At the HSE06-D3(BJ) on r2SCAN+rVV10 geometries level, an isolated HF molecule on free-standing 1L h-BN with an 16-atom pyrene-type pore whose 10 rim atoms are each bonded to one H (the relaxed defect's two sides differ, and one is called the upper, in its physisorption well on the upper side on the way in) shows a theoretical E_LUMO − E_HOMO at Γ (122 sheet atoms per periodic cell) of 5.65 eV.